Calculated properties

We ran HSEsol on the (101) surface of Hf3Zn2In (space group P4/mmm) (11.7 Å film) (remark: doubtful: it includes the strain energy of another functional's geometry) and found that its E_surf is 1.97 J m⁻².